Simulation summary

GGA-PBEsol gives monoclinic In₃GaAl₂N₆ (space group Cm, No. 8) ((001)-plane biaxial strain: +1.2%) a mh* (harmonic average over directions) of 0.361 m_0, a strain-induced change in total energy of 2.981 meV per atom and an average of the two in-plane principal stresses (tension taken as positive) of 3.132 GPa.
GGA-PBE predicts that rhombohedral Li₂GeTeO₆ (space group R3, No. 146) (using the Li₂ZrTeO₆ cell parameters) (remark: doubtful) has a mh* (harmonic average over directions) of 2.933 m_0.
GFN1-xTB (tight binding) gives trigonal SnSi₅C₆ (space group P3m1, No. 156) ((0001)-plane biaxial strain: -4.5%) a mh* (harmonic average over directions) of 1.267 m_0.
GGA-PBE predicts that HfTi3O8 (space group Immm) has a mh* (harmonic average over directions) of 2.528 m_0.
GGA-PBE predicts that HfSi5N8 (space group Pm) has a mh* (harmonic average over directions) of 1.123 m_0.
GGA-PBE gives orthorhombic Sc₂InN₃ (space group Immm, No. 71) (remark: doubtful) a mh* (harmonic average over directions) of 0.586 m_0.
RPBE predicts that ZrO2 (space group P42/nmc) (-4.5% biaxial strain in the (100) plane, other dimensions held) (remark: doubtful) has a mh* (harmonic average over directions) of 1.055 m_0.
GGA-PBE predicts that monoclinic Na₂In₂GeS₆ (space group Cc, No. 9) (uniaxially strained by +0.75% along [100]) (remark: doubtful) has a mh* (harmonic average over directions) of 1.394 m_0.
GGA-PBEsol predicts that cadmium(II) telluride (CdTe) has a mh* (harmonic average over directions) of 0.140 m_0. As measured, it has a hole mass of 0.66 m_e (zincblende).
LAK predicts that trigonal Ba₃Ga₃Si₂VO₁₄ (space group P321, No. 150) (remark: doubtful) has a mh* (harmonic average over directions) of 3.210 m_0.
r²SCAN predicts that tetragonal lanthanum orthoniobate (LaNbO₄) (space group P4̄m2, No. 115) (remark: doubtful) has a mh* (harmonic average over directions) of 5.277 m_0.
GGA-PBE predicts that trigonal YLaAl₂O₆ (space group P3̄m1, No. 164) has a mh* (harmonic average over directions) of 1.774 m_0, a shear modulus (VRH average) of 57.04 GPa, an E_Hill of 152.5 GPa, a C11 of 187.8 GPa and a C12 of 124.8 GPa.
WC predicts that orthorhombic GaAl₂P₂Sb (space group Imm2, No. 44) has a mh* (harmonic average over directions) of 0.230 m_0.
LDA predicts that tetragonal NaTaSO₂ (space group P4/mmm, No. 123) (remark: doubtful) has a mh* (harmonic average over directions) of 0.447 m_0.
GGA-PBEsol gives tetragonal bismuth orthoniobate (BiNbO₄) (space group P4̄m2, No. 115) a mh* (harmonic average over directions) of 0.737 m_0.
mBJ gives orthorhombic InGa₂Sb₃ (space group Imm2, No. 44) a mh* (harmonic average over directions) of 0.087 m_0.
r²SCAN gives monoclinic TaNb₂AsO₁₀ (space group Pm, No. 6) (under 4 GPa) a mh* (harmonic average over directions) of 1.681 m_0.
PW91 gives tetragonal LiMgP (space group P4/nmm, No. 129) a mh* (harmonic average over directions) of 0.572 m_0.
GGA-PBE gives monoclinic GeSiN₂O (space group Cm, No. 8) (remark: doubtful) a mh* (harmonic average over directions) of 3.030 m_0.
vdW-DF-C09 gives Ga5P2As3 (space group I-4m2) (+1% uniaxial strain along [100]) a mh* (harmonic average over directions) of 0.102 m_0.
r²SCAN predicts that PbZnSnSe4 (space group I-4) has a mh* (harmonic average over directions) of 1.322 m_0.
rev-vdW-DF2 gives trigonal elemental sulfur (S) (space group P3₂21, No. 154) ((0001)-plane biaxial strain: -0.75%) a mh* (harmonic average over directions) of 1.485 m_0, a strain-induced change in total energy of 0.317 meV per atom and an average of the two in-plane principal stresses (tension taken as positive) of -0.204 GPa.
GGA-PBEsol predicts that cubic Sr₂YSbO₆ (space group Fm3̄m, No. 225) (remark: doubtful) has a mh* (harmonic average over directions) of 1.282 m_0.
r²SCAN gives trigonal SnZnSSe (space group P3m1, No. 156) a mh* (harmonic average over directions) of 0.576 m_0.
r²SCAN predicts that orthorhombic Ba₃SrTi₂O₈ (space group Amm2, No. 38) has a mh* (harmonic average over directions) of 1.508 m_0.
mBJ gives tetragonal KBiZr₂O₆ (space group P4/mmm, No. 123) (remark: doubtful) a mh* (harmonic average over directions) of 2.041 m_0.
GGA-PBE predicts that α-trilithium nitride has a mh* (harmonic average over directions) of 1.327 m_0.
GGA-PBE gives Ga3AlO6 (space group R3) (-3% biaxial strain in the (0001) plane) a mh* (harmonic average over directions) of 1.326 m_0, a strain-induced change in total energy of 27.18 meV per atom and an average of the two in-plane principal stresses (tension taken as positive) of -15.11 GPa.
GGA-PBE predicts that BaSrZr2O6 (space group Pmm2) (+0.75% biaxial strain in the (001) plane) (remark: doubtful) has a mh* (harmonic average over directions) of 1.477 m_0.
GLLB-SC gives alpha-aluminum(III) oxide ((0001)-plane biaxial strain: -2.4%) a mh* (harmonic average over directions) of 1.379 m_0.
RPBE+D3 gives tetragonal Cu₂CaSiTe₄ (space group I4̄2m, No. 121) a mh* (harmonic average over directions) of 0.526 m_0.
LDA gives BaBiS2F (space group P4/nmm) a mh* (harmonic average over directions) of 0.863 m_0.